{"formula": "wurtzite AlN", "sg": "P63mc", "case": "Be on Al's site next to interstitial H, net spin 1 μB at charge -1 and 0 μB at charge -2", "xc": "HSE06", "remark": "one charge is never the lowest (negative U); the pair isn't bound at some charges; such energies were too low in their lab check", "vertical emission energy for radiative electron capture at charge state -1 [eV]": 1.06, "vertical absorption energy for exciting an electron from the defect at charge -2 to the conduction band [eV]": 3.90, "photon energy of vertical emission on hole capture at charge -2, if radiative [eV]": 1.69, "optical ionization energy (vertical) for hole detrapping from charge -1 [eV]": 4.53}
{"formula": "reaction Rh(Me-amd)(CO)2* → Rh(CH3NC(CH3)NCH2)(CO)2* + H* on Rh(111) precovered with 10.2 H per nm²", "case": "1.57 nm² cell, Me-amd: N,N'-dimethylacetamidinate", "xc": "harmonic transition-state theory on optB88-vdW//rev-vdW-DF2", "remark": "the same calculation in rev-vdW-DF2 missed its lab check on clean surfaces' barriers; may be too fast, as any rise to the separated fragments isn't counted", "log10 of the reactive uptake coefficient at 300 °C, excluding site blocking by the layer": 0.0}
{"formula": "GaAs(110), with one OH on each top Ga and one H on each top As", "case": "reaction O-H* + Hf(NMe2)4 → O-Hf(NMe2)3* + HNMe2 (first ligand exchange), 1.35 nm² cell", "xc": "r²SCAN+rVV10", "remark": "not checked against measurements; a more strongly bound state lies off this path", "E_ads of the unreacted molecule (negative = bound) [eV]": -1.28}
{"formula": "clean Ir(111) surface", "case": "band of the skeletal bend at C bonded to Co, Ir and O (mixed with the skeletal bend at Co bonded to six C and three Ir; skeletal bend at Ir bonded to C, Co and 9 Ir; the 2nd highest in wavenumber of 3 such; one mode per cell) at the reacting site after the step CoCp(CO)2 → Co(C5H5)(CO)* + CO*, A_cell = 1.0 nm²", "xc": "r²SCAN+rVV10", "remark": "such values missed their lab check in r2SCAN+rVV10; the product may have lower forms", "harmonic wavenumber [1/cm]": 455, "harmonic freq. (deuterated, H → D) [1/cm]": 454}
{"formula": "anatase TiO2", "sg": "I41/amd, No. 141", "case": "nitrogen-yttrium pair (N_O–Y_Ti), -1 charge state, S = 1/2, near-C2v symmetry", "xc": "DD-PBE0 on HSE06 geometries", "remark": "this charge is never the stable one", "total net spin on nitrogen atoms [electrons]": 0.84, "total net spin on oxygen atoms [electrons]": 0.19, "total net spin on titanium atoms [electrons]": -0.04, "total net spin on yttrium atoms [electrons]": 0.01}
{"formula": "Si(100)-(2×1):H,OH (one of each per dimer, OH at the same end of every dimer in a row)", "case": "band of the Si-O stretch of O bonded to Mo and Si (mixed with the symmetric Mo-O stretch of O bonded to Mo and Si; the higher in wavenumber of 2 such; one mode per cell) at the reacting site after the step O-H* + O-MoO2Cl* → (O)2MoO2* + HCl (earlier: MoO2Cl2 binds at O-H and loses Cl as HCl), A_cell = 1.2 nm²", "xc": "r²SCAN+rVV10", "remark": "the product may have lower forms", "harmonic wavenumber [1/cm]": 846, "harmonic freq. (deuterated, H → D) [1/cm]": 845}
{"formula": "ordered Hf0.5Zr0.5O2", "sg": "Pc, No. 7", "case": "nitrogen-scandium pair (N_O–Sc_Hf), polar orthorhombic phase, Hf and Zr in alternate (001) planes, charge +1, spin 1/2, on the O site with 2 Hf and 1 Zr at a mean 2.11 Å, about C1 symmetry, nucleus: O with 2 Zr at 2.04 to 2.15 Å and 1 Hf at 2.09 Å, 2.58 Å from the atom with the most spin", "xc": "PBEsol on HSE06 geometries", "¹⁷O hyperfine coupling (A_xx + A_yy + A_zz)/3 [MHz]": -7.93, "¹⁷O dipolar hyperfine coupling T (A∥ = a_iso + 2T) [MHz]": -6.24, "eQV_zz/h at the ¹⁷O nucleus [MHz]": 1.41, "site spin magnetisation (Voronoi-cell integration) [electrons]": 0.040}
{"formula": "the aqueous cleavage of the Si-H bond of Si-H on the dimer of a nine-atom cage cut from Si(100) and capped with H (a cluster model of silicon) by NH2O⁻", "case": "3 further explicit waters, etchant at 1 mol/L, associative path", "xc": "LC-ωPBE-D3(BJ)/SMD//B3LYP-D4", "remark": "this method missed its lab check; the change with temperature is unreliable", "log10 of the per-bond transition state theory rate in s⁻¹ at 80 °C in 1 M etchant": -0.8}